1. BiScO3 in P4mm, at 5 GPa: PBEsol H − H(R3c) 108.7 meV/atom